DFT results

At the PET-OMat-S+D3(BJ) (machine-learned potential) level, the (110) tetragonal silicon disulfide surface [I-42d, no. 122] (t_film = 6.0 Å) shows a surface energy σ of 0.77 J m-2.